Mo1 V2(2 1 3) (I4/mmm, tetragonal)
functional: r2SCAN
work function Φ: 3.99 eV

V2H (P42/mnm), (210) surface
functional: r2SCAN
work function Φ: 3.80 eV

Ba1 Ge2 Pd2(1 0 3) (I4/mmm, tetragonal)
functional: PBEsol
work function Φ: 3.32 eV

N3 Y2 Zr2(2 0 1) (C2/m, monoclinic)
functional: r2SCAN
work function Φ: 3.17 eV

Ba1 Bi1 F4 Sr2(2 0 1) (P4/mmm, tetragonal)
functional: r2SCAN
work function Φ: 2.09 eV

C2 Ga6 Ta9 W1(11-20) (P312, trigonal)
functional: r2SCAN
work function Φ: 4.70 eV

Hf1 Ni3 O14 Y4(11-20) (R-3m, rhombohedral), spin polarization neglected
functional: r2SCAN+U
work function Φ: 3.98 eV

Ir2P (Fm-3m), (111) surface
functional: r2SCAN
work function Φ: 5.00 eV

Ba2RhCd (P21/m), (10-1) surface
functional: r2SCAN
work function Φ: 2.05 eV

Pd4Ag3Hg (Pmmm), (111) surface
functional: r2SCAN
work function Φ: 4.66 eV

Cu3 K2 Se3(20-23) (P63/mcm, hexagonal)
functional: r2SCAN+rVV10
work function Φ: 3.99 eV

AuCu3-type YIn3(2 1 1) (Pm-3m, cubic)
functional: r2SCAN
work function Φ: 3.80 eV

Al1 La1 O1(1 0 2) (P4/nmm, tetragonal)
functional: r2SCAN
work function Φ: 2.68 eV

Sb1 Te5(1 1 1) (P2/m, monoclinic)
functional: r2SCAN+rVV10
work function Φ: 4.64 eV

Ca2 Mg1 Pd3(10-11) (R-3m, rhombohedral)
functional: r2SCAN
work function Φ: 2.94 eV

ScV4C4H (I4/m), (100) surface
functional: r2SCAN
work function Φ: 3.91 eV